DFT results

charge-compensated Gd/Sc co-doped polar orthorhombic ZrO2 (Pca2_1) with Gd on 6.25% and Sc on 6.25% of cation sites and vacancies on 3.12% of O sites, mechanically free, single SQS configuration Zr28Gd2Sc2O62, uniform polarization flip, spacer layers turn polar and polar layers turn into spacers by r²SCAN+rVV10 (remark: not checked against measurements; a more distorted form of the stress-free polar phase is lower) → ferroelectric switching energy barrier 19.1 meV per formula unit, ΔE(reversed − initial), same dopant site occupancy 14.8 meV per formula unit, ½ΔP on switching, c-axis component 41.4 μC cm⁻²
initially bare Si0.5Ge0.5(100), with buckled dimers (p(2×2)), after adsorbing 13.1 Br per nm², 1.23 nm² supercell by r²SCAN+rVV10 (remark: a rebuilt layer, which a real surface needn't reach; one random arrangement of the alloy; this method missed its lab check on level shifts) → E_v of the slab's upper half relative to E_vac -5.99 eV, LUMO level of the upper half of the slab relative to vacuum -4.62 eV
Ag (space group Fm-3m), interstitial H, another low site, H next to 4 Ag, 1.78 Å from the nearest ideal Ag site by r²SCAN → Bader charge on H -0.17 e, QTAIM atomic basin volume of H 3.4 Å3
rutile-phase TiO2 containing 1 Bi and 1 Ta in place of Ti atoms per 8 formula units, lowest-energy configuration found, relaxed at zero stress, space group Cm, ideal rutile axes a ≤ b, single domain, clamped, 0 K by r²SCAN+rVV10 with PBEsol's Born charges and ε∞ (remark: this method missed its lab check; the cell is polar, so this may be a frozen ferroelectric's response; undoped rutile TiO2 comes out much too soft) → c-axis relative permittivity between −1 and +1 MV/cm 70.9, field-induced polarization at 1 MV/cm along c (stiffer field polarity) 5.80 μC cm⁻², stored energy density U for a 1 MV/cm field in the less polarizable sense of the c axis 2.84 J/cm³, induced polarization at 1 MV/cm in the softer direction along the c axis 6.58 μC cm⁻², c-axis energy storage density (ESD) at 1 MV/cm for the softer polarity 3.38 J/cm³
gas-phase reaction TiMe4 + H2O → TiMe3(OH) + CH4 by transition-state theory on ωB97M(2)//PBE0-D3(BJ) (remark: not checked against measurements; the barrier from the reactants' complex may be much higher) → log10 of the pseudo-first-order rate coefficient (s⁻¹) at 200 °C under 100 Pa of the co-reactant 1.1, log10 of the pseudo-first-order rate coefficient (s⁻¹) at 300 °C under 100 Pa of the co-reactant 1.4, log10 of the pseudo-first-order rate coefficient (s⁻¹) at 400 °C under 100 Pa of the co-reactant 1.7
interstitial fluorine in amorphous InGaZnO4, mean over sites, Fermi level at the conduction band minimum, against ½F2 by r²SCAN (remark: a learned potential made the glass; not checked against measurements) → defect formation energy E^f[X^q] for q = -1 -3.15 eV
an isolated pair of neutral K and Zr atoms, lowest electronic state found by scalar-relativistic r²SCAN → highest occupied orbital eigenvalue ε_H at 0.6 Å -4.57 eV, highest occupied orbital eigenvalue ε_H at 0.7 Å -3.54 eV, highest occupied orbital eigenvalue ε_H at 0.8 Å -4.07 eV, highest occupied orbital eigenvalue ε_H at 0.9 Å -4.53 eV, highest occupied orbital eigenvalue ε_H at 1 Å -4.36 eV, highest occupied orbital eigenvalue ε_H at 1.1 Å -4.21 eV
brookite-phase TiO2 with 4 of the Ti sites in 8 formula units occupied by Sn, SG P1, 1 SQS cell, unstressed by r²SCAN+rVV10 (remark: not checked against measurements; the brookite cell's phonons weren't tested) → smallest unit-cell parameter 5.306 angstrom, intermediate unit-cell dimension 5.575 angstrom, maximum lattice parameter 9.425 angstrom, unit-cell volume per formula unit (V/Z) 34.84 Å3, maximum atomic displacement from ideal positions 0.17 angstrom
α-GeSe (space group Pnma, No. 62), nitrogen interstitial (N_{i}) by r²SCAN+rVV10 with HSE06 band edges (remark: a charge may not be stable; a lower state may be missing) → (-/3-) defect level above the top of the valence band 1.17 eV, (-/3-) defect level below the bottom of the conduction band 0.19 eV
amorphous In-Ga-Zn oxide (In:Ga:Zn = 1:3:2), O atom (bonded to 3 Ga at 1.85 to 2.05 Å), defect-free, quenched sample 2 by r²SCAN with semicore states (remark: such values missed their lab check; a learned potential made the glass) → NQCC C_Q for ¹⁷O 3.71 MHz
single Ru atom on suspended 1H-MoS2 monolayer with a nearest opposite-face pair of S vacancies at 2% biaxial tension by RPBE on r²SCAN+rVV10 geometries (remark: the same calculation in r2SCAN+rVV10 missed its lab check) → binding energy at the most stable site, relative to the free atom (positive = bound) 4.06 eV, energy at the top of the pass-through barrier, relative to the atom far from the sheet -2.42 eV, ΔE at the most stable site, relative to an adatom on the defect-free sheet -1.70 eV, energy at the through-sheet saddle point with respect to an adatom on the defect-free sheet -0.06 eV
bare AlN(10-10) surface, surface Al atom (bonded to 3 N, and to Cl of the adsorbate; 0.1 Å above the adsorbate-free surface's top heavy atom) beside reacted HCl (split into Cl (on Al) and H (on N)), adsorbed at a surface density of 1.08 × 10¹⁴ per cm² by r²SCAN on r²SCAN+rVV10 geometries (remark: other products may be lower) → ground-state Bader charge of Al 2.41 e, net Bader charge of the core-ionized aluminum atom, core-hole charge included 2.67 e
gas-phase reaction YBr2(NH2)⁻ → YBr2⁻ + NH2 by ωB97M-V//ωB97X-D3(BJ) (remark: not checked against measurements) → 0 K dissociation energy 3.71 eV
amorphous HfO2 film on amorphous In2O3, Hf atom (bonded to 6 O at 2.02 to 2.43 Å and 1 F at 2.09 Å; bonded to the added F; 0.7 Å into the amorphous HfO2 from the interface) at an O vacancy with added 2 F (charge 0; 0.8 Å into the amorphous In2O3 from the interface) in a stack by HSE06 ΔSCF (remark: atoms' shifts narrowly missed their lab check; one small model of the interface; the frozen core made Hf's shifts 21% too large in test molecules) → Hf 4f BE shift (reference: mean peak position inside the amorphous HfO2, defect absent) 0.20 eV
Hf(OEt)4 adsorbed on W(110), with half a layer of O in threefold hollows (2×1), molecular adsorbate, areal density 0.59 nm⁻² by r²SCAN+rVV10 → net Bader charge of the adsorbate 0.12 e, Δφ upon adsorption -0.86 eV
hydroxylated α-Al2O3(0001), with 15.3 bridging OH per nm², band of the O-H stretch of hydrogen-bonded OH bonded to two Al (the lower in wavenumber of 2 such; one mode per cell) at the reacting site after the step O-H* + Hf(OMe)4 → O-Hf(OMe)3* + MeOH, 1.4 nm² cell by r²SCAN+rVV10 (remark: such values missed their lab check in r2SCAN+rVV10; the product may have lower forms) → vibrational frequency in the harmonic approximation 3289 cm^-1, harmonic frequency of the deuterated isotopologue (D replacing H) 2400 cm^-1
GaCl3 adsorbed on Ir(111), with a quarter layer of O in fcc hollows (2×2), coverage 0.98 per nm², reacted: split into GaCl2 (on Ir) and Cl (on Ir), 1 Ga-Cl bond opened by rev-vdW-DF2 (remark: not checked against measurements; counts from the monomer, though the vapour can be largely dimers; other products may be lower) → reaction energy for chemisorption from the gas, with reaction at the surface (negative = exothermic) -2.08 eV
t-HfO2 (001) slab in vacuum (P42/nmc, 4 cation layers), indexing cell: 3.6 × 3.6 × 5.2 Å, surface substitution: O → 2 F, count on each face: 2 per 25 Å² cell by r²SCAN+rVV10 (remark: not checked against measurements) → parent-crystal ΔE vs. bulk monoclinic (P21/c) 127.8 meV per cation
a-In–Ga–Zn–O with cation ratio In:Ga:Zn = 4:2:3, Zn atom (bonded to 3 O and 1 H; to 4 O without the defect; 1.71 Å from the defect) at an O vacancy holding one H (charge +1; as H on metal; the missing O was bonded to 1 In, 1 Ga and 2 Zn; nearest metals Zn at 1.9 Å, Zn at 2.0 Å, Ga at 2.9 Å, Ga at 3.0 Å and In at 3.7 Å) by r²SCAN (remark: such values missed their lab check; a learned potential made the glass; includes a lasting rearrangement of the glass) → ⁶⁷Zn NQCC (C_Q) 23.3 MHz, η (EFG) 0.32
an adlayer of SiH on Ru/Si-terminated CsCl-type RuSi(110), 0.97 nm² cell by RPBE//rev-vdW-DF2 (remark: not checked against measurements) → mean formation energy per adsorbate at 1.0 per nm², against SiH4(g) and H2(g) -0.09 eV, mean formation energy per adsorbate at 4.1 per nm², against SiH4(g) and H2(g) -0.34 eV, mean formation energy per adsorbate at 8.2 per nm², against SiH4(g) and H2(g) -0.31 eV
O at the symmetric tilt GB in hcp Ru with boundary plane (11-24) and tilt axis [1-100], interstitial solute, 3.1×10¹⁴ atoms/cm² by r²SCAN → nearest-neighbour O–Ru spacing (minimum) 1.95 angstrom, net Bader charge of the O solute atom -0.98 e, increase in normal expansion over the pure, solute-free grain boundary 0.15 angstrom
N_O in amorphous In-Ga-Zn-O (In:Ga:Zn = 1:1:4), O site originally coordinated by three Zn at 1.91, 1.95 and 1.96 Å and one In at 2.18 Å by r²SCAN (remark: a learned potential made the glass; not checked against measurements, and a related check on crystals missed; a single hole may be bound too weakly; one site in one model; in a larger cell the conduction band may take its electrons) → effective U parameter (correlation energy) 0.79 eV
Nb-doped m-ZrO2 (space group P21/c), 12.5% Nb and 3.12% charge-compensating vacancies on the cation sites, unstressed, disorder represented by a single Zr27Nb4O64 quasirandom cell by HSE06 on r²SCAN+rVV10 geometries (remark: not checked against measurements) → calculated electronic band gap (counting any defect levels) 4.61 eV
β-Ga2O3 (space group C2/m, No. 12), nickel replacing gallium (Ni_{Ga}), charge 0, spin 1/2, on the Ga site with 6 O at a mean 2.00 Å, about C1 symmetry, nucleus: O with 3 Ga at 1.88 to 2.12 Å and 1 Ni at 1.97 Å, 1.97 Å from the atom with the most spin by HSE06 → ¹⁷O HFC principal value A_ii (lowest in magnitude) -14.3 MHz, oxygen-17 hyperfine interaction tensor eigenvalue with the middle absolute value -14.7 MHz, largest-magnitude principal value of the ¹⁷O hyperfine tensor -16.1 MHz, A_iso^core(¹⁷O) -0.97 MHz
Co(Me-amd)2 adsorbed on Co(0001), Me-amd: N,N'-dimethylacetamidinate by rev-vdW-DF2 (remark: this method missed its lab check on binding energies) → harmonic Gibbs free energy of adsorption at 10 Pa and 200 °C -1.41 eV, harmonic Gibbs free energy of adsorption at 10 Pa and 300 °C -0.98 eV, harmonic Gibbs free energy of adsorption at 10 Pa and 400 °C -0.56 eV
N2O on the Si(100)-(2×1):F surface, one F on every dimer atom, molecular adsorbate, areal density 0.85 nm⁻² by r²SCAN+rVV10 (remark: at best metastable, as a reacted form is lower in r2SCAN+rVV10) → net Bader charge of the adsorbate -0.01 e, adsorbate-induced shift of the vacuum level -0.10 eV
Ge, substitutional gallium impurity (Ga_{Ge}), at the measured lattice, charge -1, atom: Ge with 1 Ga at 2.42 Å and 3 Ge at 2.44 to 2.45 Å, 2.4 Å from the defect by r²SCAN ΔSCF (remark: such values missed their lab check; one k-point can split like atoms by about 0.3 eV) → change in germanium 2p binding energy from its perfect-crystal value -0.52 eV, initial-state Ge 2p binding-energy shift with respect to the pristine crystal -0.51 eV, final-state relaxation contribution to the Ge 2p BE shift from the perfect-lattice value -0.01 eV
a free-standing (100) film of 6 cation layers cut from polar orthorhombic (Pca21) ZrO2, polar axis c, at -1.5% biaxial strain, bare by one-shot HSE06 on r²SCAN+rVV10 orbitals and geometries (remark: not checked against measurements; the k-mesh can miss a band edge) → two-surface average ionization energy (IE) 8.49 eV, electron affinity averaged over both surfaces 3.15 eV, calculated electronic band gap (counting any surface states) 5.34 eV
amorphous InZnO_x (In/Zn = 1/1), O atom (bonded to 1 In and 2 Zn; 2.26 Å from the defect) at an O vacancy holding two H (charge +2; as one H on metal and a hydroxyl; the missing O was bonded to 4 In; nearest metals In at 1.9 Å, In at 2.2 Å, In at 2.3 Å, In at 2.3 Å and Zn at 3.5 Å) by r²SCAN (remark: such values missed their lab check; a learned potential made the glass) → NQCC C_Q for ¹⁷O 3.86 MHz, η (EFG) 0.18
bare RuAl(110), surface Ru atom (bonded to H, 6 Al and 4 Ru, and to Si of the adsorbate; 0.1 Å above the adsorbate-free surface's top heavy atom) beside reacted SiHCl3 (split into Cl2Si (on Ru), H (on Ru) and Cl (on Al and Ru)), coverage 1.00 per nm² by PBEsol ΔSCF on r²SCAN+rVV10 geometries (remark: its lab check passed, but had no case like this; other products may be lower) → Ru 3d5/2 chemical shift referenced to the substrate's own Ru 3d5/2 line 0.24 eV
the aqueous oxidation of the Si-Si bond of Si(OH)3-SiH3 (a cluster model of silicon) by H2O2 with HCl, 3 further explicit waters, etchant at 1 mol/L, its parts already together, multistep oxidation by ωB97M-V/C-PCM//B3LYP-D4 (remark: this method missed its lab check) → Gibbs free energy of the product complex relative to the separated reactants at 25 °C -544.7 kJ mol⁻¹
aqueous conversion of [Hf(C2O4)(OH)4]²⁻ (distorted octahedral, singlet, ligand bound by 2 carboxyl O) to [Hf(C2O4)(OH)4(H2O)]²⁻ (pentagonal bipyramidal, singlet, ligand bound by 2 carboxyl O), balanced by liquid water; ligand, in any protonation state: oxalate by ωB97M-V/SMD//B3LYP-D4 with no outer waters (remark: not checked against measurements) → Gibbs energy change under standard-state conditions at 25 °C 22.3 kJ mol⁻¹